First-principles data

HSE06 ΔSCF on r2SCAN+rVV10 geometries run on (0001)-oriented β-Si3N4 with surface concentrations of 6.0 × 10¹⁴ NH2/cm² and 6.0 × 10¹⁴ NH/cm², N atom (in C4H14N3Zr; bonded to 2 H and Zr; accepting an H bond from N) of the adsorbed product of the step N-Zr(NMe2)3* + NH3 → N-Zr(NH2)(NMe2)2* + HNMe2 (earlier: Zr(NMe2)4 binds at N-H and loses NMe2 as HNMe2), coverage = 0.67/nm2 (remark: not checked against measurements; the product may have lower forms) finished: XPS chemical shift of N 1s vs. N bonded to 3 H in NH3(g) = -4.46 eV
RPBE on r2SCAN+rVV10 geometries run on bulk tetragonal (P42/nmc) Hf0.5Zr0.5O2, ordered alloy, clamped to the polar phase's lattice in its (100) plane, pseudocubic indices, fourfold axis in the plane along the polar phase's long axis (remark: not checked against measurements) finished: energy relative to the polar phase at that lattice = 64 meV per formula unit
RPBE ΔSCF on r2SCAN+rVV10 geometries run on bare Ru(0001), surface Ru atom (bonded to H and 9 Ru; level with the adsorbate-free surface's top heavy atom; one of 3 alike) beside the adsorbed product of the step Pt(MeCp)Me3 → C9H15Pt* + H* (Pt(MeCp)Me3 dissociates at a C-H bond of the ring's methyl), coverage 0.99 per nm² (remark: its lab check passed, but had no case like this; the product may have lower forms) finished: E_B(Ru 3d5/2) (E_F = 0, calibrated to one experimental line) = 279.66 eV, Ru 3d5/2 binding energy shift relative to the substrate peak = -0.34 eV
r²SCAN run on amorphous multicomponent oxide with In, Ga and Zn cations in a mole ratio of 2:1:2, O atom (bonded to 3 In and 1 Zn at 2.11 to 2.22 Å), undefected host, quenched structure no. 3 (remark: such values missed their lab check; a learned potential made the glass) finished: nuclear quadrupole coupling constant C_Q of ¹⁷O = 3.32 MHz, electric-field-gradient (EFG) asymmetry η = 0.20
DD-RSH-CAM run on alpha-quartz silicon(IV) oxide, interstitial fluorine (F_i) (remark: a lower state may be missing; this method missed its lab check on levels) finished: no-phonon line energy for electron trapping by the defect in charge state 0 = 6.49 eV, Franck–Condon relaxation energy on electron trapping by the 0 charge state = 2.52 eV, average phonon energy for electron capture in charge state 0 = 75 meV, classical electron capture barrier ΔE_b (initial charge 0) = 1.56 eV, E_em (radiative e⁻ capture, initial charge 0) = 3.96 eV, FWHM at room temperature of the luminescence from electron capture by a centre of charge 0 = 1.08 eV
optB88-vdW//rev-vdW-DF2 run on dissociation of adsorbed HCO into adsorbed CO and H on Ir(111) (remark: not checked against measurements) finished: reaction energy for separately adsorbed reactants and products = -1.07 eV
r2SCAN+rVV10//rev-vdW-DF2 run on CNH_ad → NH_ad + C_ad step on the Si-terminated IrSi(011) slab (bulk cell with b < a < c) (remark: the same calculation in rev-vdW-DF2 missed its lab check) finished: activation energy (E_a) relative to the adsorbed reactant state = 2.33 eV
PBEsol on r2SCAN geometries run on hexagonal tantalum disilicide (TaSi2) (P6_222, #180), germanium substituting for silicon (GeSi) (remark: not checked against measurements) finished: E_sol(Ge), μ_Ge = E_bulk(Ge), μ_Si = E_bulk(Si) = 0.50 eV
rev-vdW-DF2 on r2SCAN+rVV10 geometries run on one H2 molecule on free-standing graphene with a six-atom hole (one ring), dissociated and chemisorbed (remark: one such state, which may not be the lowest) finished: size of the largest atomic moment that opposes the main one (in its PAW sphere) = 0.52 μB, size of the largest atomic moment (in its PAW sphere) = 0.52 μB
r²SCAN run on cubic titanium(III) nitride (TiN) (Fm-3m, #225), under uniaxial strain perpendicular to (111), in-plane lattice parameters fixed (remark: past the first instability in r2SCAN) finished: true tensile stress at 51% strain = 101.6 GPa
HSE06+rVV10 on r2SCAN+rVV10 geometries run on single W atom on free-standing ML 1T-TiS2 with a top-bottom S vacancy pair at the shortest possible separation (remark: the same calculation in r2SCAN+rVV10 missed its lab check; the empty opening is metastable; a lower state that displaces an atom of the sheet isn't counted) finished: maximum binding energy over all sites, relative to the free atom (positive = bound) = 5.54 eV, energy at the most stable site relative to an adatom on the pristine sheet = -0.27 eV
HSE06 run on half-Heusler BiNiZr, r2SCAN-relaxed structure finished: ballistic conductance per unit area across the (001) plane = 0.548 ×10¹⁵ S/m², ballistic conductance per unit area across the (110) plane = 0.587 ×10¹⁵ S/m², ballistic conductance per unit area across the (111) plane = 0.615 ×10¹⁵ S/m²
harmonic transition-state theory on r2SCAN+rVV10//rev-vdW-DF2 run on the reaction N2H4* → 2 NH2* on Rh(111) precovered with 4.0 Cl per nm², 1.01 nm² cell (remark: the same calculation in rev-vdW-DF2 missed its lab check on clean surfaces' barriers; any barrier to entering the layer is left out; the slab's lower magnetic state isn't used) finished: common logarithm of the reaction probability per surface collision from the gas phase at 300 °C, layer blocking not included = 0.0
transition-state theory on r2SCAN+rVV10 run on amorphous HfO2 with 6.7 OH per 100 Å² of surface, (cyclopentadienyl)tris(dimethylamido)hafnium adsorbed on a full inhibitor layer of 1,3-dimethylimidazol-2-ylidene (bound by IMe + H* → C5H9N2*; 0.8 per nm²), 1.19 nm² supercell, gas pressure 10 Pa (remark: not checked against measurements; it binds more strongly between the inhibitors; one patch of a glass that a learned potential made; with estimated vibrations) finished: common logarithm of the fraction of sites occupied by the intact molecule at equilibrium at 250 °C, disregarding reactions = -7.3
RPBE run on rocksalt titanium(IV) carbide, sulfur substituting for titanium (STi) (remark: not checked against measurements) finished: lowest principal elastic dipole moment (positive sign: defect expands the lattice) = 2.7 eV, P_2, elastic dipole tensor eigenvalue with P_1 ≤ P_2 ≤ P_3 (positive for expansion) = 2.7 eV, elastic dipole tensor, max. principal value (> 0 for expansion) = 6.6 eV
DD-PBE0 on r2SCAN+rVV10 geometries run on anatase-based superlattice with TiO2 and ZrO2 layers parallel to the (001) plane, stacking: 3/1 cation planes, applied stress: none, space group: C2 (remark: not checked against measurements; its symmetry isn't settled) finished: computed E_g = 3.68 eV
PBE0-D3(BJ)//ωB97X-D3(BJ) run on gas-phase reaction CoCp(CO) + Si(OH)(CH3)(OSiH3)2 → CoH(OSi(CH3)(OSiH3)2)Cp(CO), second reactant: a molecular model of a silanol beside a methyl; surface modeled: a low-k organosilicate (remark: not checked against measurements) finished: TS enthalpy relative to isolated reactants (triplet surface, T = 298 K) = 113.8 kJ/mol
RPBE run on the fcc Rh(111) / 2 atomic planes of bcc Mo(110) / fcc Rh(111) junction, listed from the bottom up, matched at 6:5:6 surface cells, strained by up to 3%, each crystal's close-packed rows turned from the last one's by 19° then 19°, the two leads twinned (remark: the same calculation in r2SCAN missed its lab check; an idealized interface) finished: adhesion energy per unit area between the Mo and the upper Rh = 3.96 J/m^2
ωB97M-V/SMD//B3LYP-D4 run on hydrolysis of Si(OSiH3)2(NH2)-NHSiH3 (a SiON cluster model) at the Si-N bond by liquid water, +3 explicit H2O, pure H2O, associative (remark: this method missed its lab check; ωB97M-V's Si-N barriers are far below those from measured etch rates) finished: Δ‡G at 25 °C (greatest increase from the reactants or any preceding local minimum) = 86.8 kJ/mol, log10 of the reaction rate per bond in 1/s from the Eyring equation for pure water at 25 °C = -2.4
r2SCAN+rVV10 with PBEsol's Born charges and ε∞ run on perovskite SrTiO3 with 1 Ti replaced by In and 1 O by F in a supercell of 8 formula units, 0 K clamped monodomain response, lowest-energy atomic arrangement found, zero-stress geometry in P1, axes a_pc ≤ b_pc ≤ c_pc (remark: this method missed its lab check; seems to include a switch that may be irreversible; the cell is polar, so this may be a frozen ferroelectric's response; omits the quantum motion that keeps real SrTiO3 non-polar) finished: relative permittivity ε_r in the b direction from the D–E chord between ±1 MV/cm = 194, P_ind along b (E = 1 MV/cm, stiffer sense) = 7.99 μC/cm², energy-storage density W at E = 1 MV/cm (E ∥ b, stiffer polarity) = 3.43 J/cm³, P_ind along b at 1 MV/cm (softer field polarity) = 26.21 μC/cm², W_st (1 MV/cm, E ∥ b, softer sense) = 4.36 J/cm³
r2SCAN ΔSCF run on bixbyite In2O3 (Ia-3), interstitial H next to interstitial O, charge -1, atom: O with 4 In at 2.03 to 2.53 Å and 1 O at 2.44 Å, 2.4 Å from the defect (remark: such values missed their lab check) finished: O 1s core-level shift relative to the perfect crystal = -1.07 eV, initial-state term of ΔE_B(O 1s) (defective minus perfect crystal) = -1.16 eV, final-state contribution to the O 1s core-level shift relative to the perfect crystal = 0.09 eV
r2SCAN+rVV10 run on rock-salt Al0.75Sc0.25N with 18.8% of the cations replaced by Ca and 6.25% of the N atoms removed for charge neutrality, zero stress, one Al27Sc12Ca9N45 special quasirandom structure (SQS) (remark: this method missed its lab check) finished: relative energy with respect to the wurtzite phase = 33.7 meV per formula unit
r²SCAN run on Cl-doped amorphous In-Zn-O (one Cl_O, In:Zn = 1:1), O site, host d(O–In) = 2.10, 2.14, 2.17, 2.18 Å, E_F = E_CBM, μ = ½E(Cl2) and ½E(O2) (remark: a learned potential made the glass; not checked against measurements; one site in one model; in a larger cell the conduction band may take its electrons; includes a lasting rearrangement of the glass) finished: defect formation energy E^f[X^q] for q = -1 = 4.35 eV
r2SCAN+rVV10//rev-vdW-DF2 run on dissociation of adsorbed CF3C(O)2CHC(O)O into adsorbed CF3C(O)2CHCO and O on Cu(111) (remark: the same calculation in rev-vdW-DF2 missed its lab check) finished: activation energy (E_a) relative to the adsorbed reactant state = 0.91 eV